| Formula | Symmetry | Case | Method | Result |
|---|---|---|---|---|
| TaSi2 (tantalum disilicide) | - | slab model of the (0001) surface, approximately 9 Å thick, with W on the outermost Ta sites | DFT-PBE | D(E) averaged from about 0.2 eV below to about 0.2 eV above EF 0.590 states/eV per atom |
| PdSe | P63/mmc | (11-20) surface, 3.9 Å film | DFT-PBEsol | D(E) averaged from about 0.2 eV below to about 0.2 eV above EF 1.003 states/eV per atom |
| Mn2Fe2Co | C2/m | (110) surface, 11.1 Å film | WC | D(E) averaged from about 0.2 eV below to about 0.2 eV above EF 1.336 states/eV per atom; spin polarisation of the electronic states near the Fermi level 15.40 %; largest atomic spin magnetic moment 2.748 μ_B |
| AlMoSi (0001) surface | No. 153 | t_film = 6.6 Å | DFT-PBEsol | D(E) averaged from about 0.2 eV below to about 0.2 eV above EF 0.811 states/eV per atom |